Calculated properties

1. the reaction Rh(acac)(cod)* + O* → Rh(cod)* + CH3C(O)2CHC(CH3)O* on Rh(111) precovered with 7.6 O per nm², 1.57 nm² cell, acac: acetylacetonate, cod: 1,5-cyclooctadiene: harmonic transition-state theory on r2SCAN+rVV10//rev-vdW-DF2 (remark: the same calculation in rev-vdW-DF2 missed its lab check on clean surfaces' barriers; the layer rearranges into a higher form than its reference, and a lower one may exist; the layer has a lower arrangement that the search missed; the barrier may be too high, as the path starts above the reactants' lowest state; the search may have missed a lower arrangement of the layer; the barrier may be too low, as DFT didn't follow the whole path; DFT didn't follow the whole path; the slab's lower magnetic state isn't used; may be too fast, as any rise to the separated fragments isn't counted) log10 k$_{fwd}$ (s⁻¹ per site, unit coverages) at 200 °C -6.0, log10 k$_{fwd}$ (s⁻¹ per site, unit coverages) at 300 °C -2.8, log10 k$_{fwd}$ (s⁻¹ per site, unit coverages) at 400 °C -0.7
2. reaction Ru(EtCp)2* + H* → Ru(EtCp)* + EtCpH* on Al/Ru-terminated RuAl(110), EtCpH: 1-ethylcyclopentadiene: harmonic transition-state theory on RPBE//rev-vdW-DF2 (remark: the path may rise further; only an estimate, as no saddle converged) log10 k$_{fwd}$ (s⁻¹ per site, unit coverages) at 200 °C -12.1, log10 k$_{fwd}$ (s⁻¹ per site, unit coverages) at 300 °C -7.6, log10 k$_{fwd}$ (s⁻¹ per site, unit coverages) at 400 °C -4.5, log10 k$_{b}$ (s⁻¹ per site, unit coverages) at 300 °C -14.0
3. reaction NiCp(NO)* → Ni(Cp)* + NO* on Al/Ni-terminated NiAl(110) precovered with 3.0 (Cp) per nm², 1.64 nm² cell: harmonic transition-state theory on r2SCAN+rVV10//rev-vdW-DF2 (remark: the same calculation in rev-vdW-DF2 missed its lab check on clean surfaces' barriers; may be too fast, as any rise to the separated fragments isn't counted) base-10 logarithm of the forward reaction rate constant in s⁻¹ at 200 °C 3.8, base-10 logarithm of the forward reaction rate constant in s⁻¹ at 300 °C 5.5, base-10 logarithm of the forward reaction rate constant in s⁻¹ at 400 °C 6.6
4. elementary step Ir(CH$_{2}$CHCH$_{2}$)(CO)$_{3}$* → Ir(CH$_{2}$CHCH$_{2}$)(CO)$_{2}$* + CO* over Ir(111) in the presence of 5.6 preadsorbed NH species per nm², 1.61 nm² cell: harmonic transition-state theory on rev-vdW-DF2 (remark: this method missed its lab check on clean surfaces' barriers; a bond is so stretched that an adsorbate may be little more than its pieces; a ligand is bound by another atom than usual; the layer rearranges into a higher form than its reference, and a lower one may exist; an adsorbed state may be short-lived; the layer has a lower arrangement that the search missed; the search may have missed a lower arrangement of the layer; may be too fast, as any rise to the separated fragments isn't counted) base-10 logarithm of the forward reaction rate constant in s⁻¹ at 200 °C 12.9, base-10 logarithm of the forward reaction rate constant in s⁻¹ at 300 °C 12.9, base-10 logarithm of the forward reaction rate constant in s⁻¹ at 400 °C 12.8
5. reaction of adsorbed MoF$_{5}$ with adsorbed Al to give adsorbed MoF$_{4}$ and adsorbed AlF on Mo(110) pre-covered with 14.3 Al atoms per nm², 1.12 nm² cell: harmonic transition-state theory on RPBE//rev-vdW-DF2 (remark: an adsorbed state may be short-lived; it may split as it lands; may be too fast, as any rise to the separated fragments isn't counted) log10 k$_{fwd}$ (s⁻¹ per site, unit coverages) at 200 °C 8.3, log10 k$_{fwd}$ (s⁻¹ per site, unit coverages) at 300 °C 9.2, log10 k$_{fwd}$ (s⁻¹ per site, unit coverages) at 400 °C 9.8
6. elementary step *SiF$_{3}$CH$_{3}$ → *SiF$_{2}$CH$_{3}$ + *F on the Si/Ti-terminated (131) facet of TiSi$_{2}$ (C54 structure, a < b < c): harmonic transition-state theory on r2SCAN+rVV10//rev-vdW-DF2 (remark: the same calculation in rev-vdW-DF2 missed its lab check on barriers; DFT didn't follow the whole path) base-10 logarithm of the forward reaction rate constant in s⁻¹ at 200 °C 9.1, base-10 logarithm of the forward reaction rate constant in s⁻¹ at 300 °C 9.6, base-10 logarithm of the forward reaction rate constant in s⁻¹ at 400 °C 10.0, log10 k$_{b}$ (s⁻¹ per site, unit coverages) at 300 °C 1.1, reactive sticking coefficient at 300 °C (log10) 0.0
7. the reaction Cu(Me-amd)* → Cu* + Me-amd* on Al-terminated θ-CuAl2(001) precovered with 6.8 CH3 per nm², 1.46 nm² cell, Me-amd: N,N'-dimethylacetamidinate: harmonic transition-state theory on optB88-vdW//rev-vdW-DF2 (remark: the same calculation in rev-vdW-DF2 missed its lab check on clean surfaces' barriers; the surface itself rearranges; the layer rearranges into a higher form than its reference, and a lower one may exist; the saddle has no imaginary mode on a rigid slab; may be too fast, as any rise to the separated fragments isn't counted) base-10 logarithm of the forward reaction rate constant in s⁻¹ at 200 °C 10.6, base-10 logarithm of the forward reaction rate constant in s⁻¹ at 300 °C 10.8, base-10 logarithm of the forward reaction rate constant in s⁻¹ at 400 °C 11.0
8. dissociation of adsorbed CH$_{3}$CNCH into adsorbed CH$_{2}$CNCH and H on the Co/Si-terminated CoSi$_{2}$(110) surface: harmonic transition-state theory on r2SCAN+rVV10//rev-vdW-DF2 (remark: the same calculation in rev-vdW-DF2 missed its lab check on barriers) base-10 logarithm of the forward reaction rate constant in s⁻¹ at 200 °C 7.0, base-10 logarithm of the forward reaction rate constant in s⁻¹ at 300 °C 8.0, base-10 logarithm of the forward reaction rate constant in s⁻¹ at 400 °C 8.7, log10 k$_{b}$ (s⁻¹ per site, unit coverages) at 300 °C 9.3
9. the reaction Al(CH3)F2* → AlF2* + CH3* on Al-terminated Ni2Al3(10-11): harmonic transition-state theory on rev-vdW-DF2 (remark: this method missed its lab check on barriers) base-10 logarithm of the forward reaction rate constant in s⁻¹ at 200 °C 3.5, base-10 logarithm of the forward reaction rate constant in s⁻¹ at 300 °C 5.1, base-10 logarithm of the forward reaction rate constant in s⁻¹ at 400 °C 6.2, log10 k$_{b}$ (s⁻¹ per site, unit coverages) at 300 °C 7.7, reactive sticking coefficient at 300 °C (log10) 0.0
10. the reaction Ni(CH2CHCH2)(CH2CHCH)* → Ni(CH2CHCH2)* + CH2CHCH* on Ni/Si-terminated NiSi(010) (axes b < a < c): harmonic transition-state theory on RPBE//rev-vdW-DF2 base-10 logarithm of the forward reaction rate constant in s⁻¹ at 200 °C 6.9, base-10 logarithm of the forward reaction rate constant in s⁻¹ at 300 °C 8.0, base-10 logarithm of the forward reaction rate constant in s⁻¹ at 400 °C 8.7, log10 k$_{b}$ (s⁻¹ per site, unit coverages) at 300 °C 0.6
11. dissociation of adsorbed HCOOH into adsorbed COOH and H on Ru(0001) with 1.9 preadsorbed Cp ligands per nm², 1.59 nm² cell: harmonic transition-state theory on rev-vdW-DF2 (remark: this method missed its lab check on clean surfaces' barriers) base-10 logarithm of the forward reaction rate constant in s⁻¹ at 200 °C 11.6, base-10 logarithm of the forward reaction rate constant in s⁻¹ at 300 °C 11.7, base-10 logarithm of the forward reaction rate constant in s⁻¹ at 400 °C 11.8, log10 k$_{b}$ (s⁻¹ per site, unit coverages) at 300 °C 3.4
12. reaction Cu(P(CH3)3)(acac)* → Cu(CH3C(O)CHC(CH2)O)(P(CH3)3)* + H* on Al/Cu-terminated η2-CuAl(001) (axes b < c < a), acac: acetylacetonate: harmonic transition-state theory on r2SCAN+rVV10//rev-vdW-DF2 (remark: the same calculation in rev-vdW-DF2 missed its lab check on barriers) base-10 logarithm of the forward reaction rate constant in s⁻¹ at 200 °C 5.3, base-10 logarithm of the forward reaction rate constant in s⁻¹ at 300 °C 6.4, base-10 logarithm of the forward reaction rate constant in s⁻¹ at 400 °C 7.2, reactive sticking coefficient at 300 °C (log10) 0.0
13. reaction cyclo[CH2CHCHCHCHCH]* → C6H6* + H* on Mo/Si-terminated tetragonal MoSi2(110): harmonic transition-state theory on r2SCAN+rVV10//rev-vdW-DF2 (remark: the same calculation in rev-vdW-DF2 missed its lab check on barriers) base-10 logarithm of the forward reaction rate constant in s⁻¹ at 200 °C 5.5, base-10 logarithm of the forward reaction rate constant in s⁻¹ at 300 °C 7.2, base-10 logarithm of the forward reaction rate constant in s⁻¹ at 400 °C 8.4, log10 k$_{b}$ (s⁻¹ per site, unit coverages) at 300 °C 5.1
14. reaction AlH2(Me-amd)* → AlH(Me-amd)* + H* on Co(0001), Me-amd: N,N'-dimethylacetamidinate: harmonic transition-state theory on r2SCAN+rVV10//rev-vdW-DF2 (remark: the same calculation in rev-vdW-DF2 missed its lab check on barriers; the barrier may be too low, as DFT didn't follow the whole path) base-10 logarithm of the forward reaction rate constant in s⁻¹ at 200 °C 13.0, base-10 logarithm of the forward reaction rate constant in s⁻¹ at 300 °C 13.1, base-10 logarithm of the forward reaction rate constant in s⁻¹ at 400 °C 13.1, log10 k$_{b}$ (s⁻¹ per site, unit coverages) at 300 °C 3.2, reactive sticking coefficient at 300 °C (log10) 0.0
15. formation of cyclo[C(O)CCHCH$_{2}$CHCCH$_{2}$CH$_{2}$]* and H* from cyclo[C(O)CCH$_{2}$CH$_{2}$CHCCH$_{2}$CH$_{2}$]* on the Pt(111) facet: harmonic transition-state theory on rev-vdW-DF2 (remark: this method missed its lab check on barriers) base-10 logarithm of the forward reaction rate constant in s⁻¹ at 200 °C 9.3, base-10 logarithm of the forward reaction rate constant in s⁻¹ at 300 °C 10.0, base-10 logarithm of the forward reaction rate constant in s⁻¹ at 400 °C 10.5, log10 k$_{b}$ (s⁻¹ per site, unit coverages) at 300 °C 4.3
16. reaction AlH(N(CH3)2)2* → Al(N(CH3)2)2* + H* on Al-terminated D023-ZrAl3(110): harmonic transition-state theory on rev-vdW-DF2 (remark: this method missed its lab check on barriers) base-10 logarithm of the forward reaction rate constant in s⁻¹ at 200 °C 10.0, base-10 logarithm of the forward reaction rate constant in s⁻¹ at 300 °C 10.6, base-10 logarithm of the forward reaction rate constant in s⁻¹ at 400 °C 11.1, log10 k$_{b}$ (s⁻¹ per site, unit coverages) at 300 °C 11.5, reactive sticking coefficient at 300 °C (log10) 0.0
17. elementary step SiBr$_{3}$N(CH$_{3}$)$_{2}$(ad) → N(CH$_{3}$)$_{2}$(ad) + SiBr$_{3}$(ad) on HfSi(210) terminated by Si atoms (axis order b < c < a): harmonic transition-state theory on RPBE//rev-vdW-DF2 (remark: the path may rise further; a lower path, on which other bonds change too, may exist; only an estimate, as no saddle converged; the reactant is unbound in this method, so this means little) base-10 logarithm of the forward reaction rate constant in s⁻¹ at 200 °C 2.6, base-10 logarithm of the forward reaction rate constant in s⁻¹ at 300 °C 4.1, base-10 logarithm of the forward reaction rate constant in s⁻¹ at 400 °C 5.1